Simulation summary

r2SCAN+rVV10 shifted to the HSE06 gap run on C12H16Cl2N2Si (space group P-1) finished: n (λ = 589 nm, E at 36° to b) = 1.64, refractive index at 589 nm in a direction 46° from the a axis = 1.87, n(589 nm) at 21° from c = 1.91
HSE06 run on Cs2RbCoH6 (space group Fm-3m) finished: calculated E_g = 4.2 eV
r2SCAN+rVV10 run on Mg3MnTe4 (space group Pmn21) finished: Mn 3d orbital occupancy per atom = 5.3, occupied Mn 3d band center relative to the valence band maximum = -2.72 eV, Te 5s orbital occupancy per atom = 1.9, occupied Te 5s band center relative to the valence band maximum = -10.22 eV, Te 5p orbital occupancy per atom = 5.3, occupied Te 5p band center relative to the valence band maximum = -1.75 eV
r2SCAN run on CoRu5V4 (space group P4/mmm) finished: unscreened Drude ħω_p = 4.18 eV, lowest bare plasma energy over all polarisations = 3.04 eV, lowest plasmon energy ħω_pl = 10.84 eV, solar-weighted absorptance of an optically thick sample = 36 %, visible light transmission (VLT) through a 10 nm film = 10 %, hyperbolic bandwidth = 0.00 eV
r2SCAN+rVV10 run on ClGaSe (space group Pnnm) finished: hole DOS mass m_dh = 4.6 m0, effective density of states for holes at T = 300 K = 2.5e+20 cm⁻³, valence-band separation E_v1 − E_v2 = 0.00 eV
HSE06 run on CeF8Na2V (space group P2/m) finished: calculated smallest direct gap = 2.87 eV
r2SCAN+rVV10 run on Cl3InSn (space group R-3) finished: electron density-of-states effective mass = 3.3 m0, effective density of states for electrons at T = 300 K = 1.5e+20 cm⁻³, energy offset of the second conduction band from the first = 0.13 eV, m_h = 8.4 m0, hole DOS mass m_dh = 15 m0, effective density of states for holes at T = 300 K = 1.4e+21 cm⁻³
HSE06 run on NaAc3Co2O9 (space group P321) finished: calculated smallest direct gap = 2.48 eV, calculated band gap with SOC = 2.30 eV
r2SCAN run on Ni2S2Tl (space group I4/mmm) finished: volume-specific absorption cross-section σ_abs/V of a small sphere in H₂O (400–700 nm) = 16 μm²/μm³, volume-specific absorption cross-section σ_abs/V of a small sphere in H₂O (700–1350 nm) = 8.8 μm²/μm³
r2SCAN run on Au2Ba3Ca2 (space group C2/m) finished: elastic stiffness C46 = -0.9 GPa
r2SCAN+rVV10 run on BaSb2Sn (space group I4/mcm) finished: mean energy of the filled antimony 5s states measured from the Fermi level = -8.81 eV, Sb 5p orbital occupancy per atom = 3.9, mean energy of the filled antimony 5p states measured from the Fermi level = -2.05 eV
r2SCAN run on Sc2VNi9 (space group P4/mmm) finished: orbital-resolved DOS at E_F for Sc 3d (eV⁻¹ per Sc atom) = 0.064, orbital-resolved DOS at E_F for V 3d (eV⁻¹ per V atom) = 0.27, orbital-resolved DOS at E_F for Ni 3d (eV⁻¹ per Ni atom) = 0.43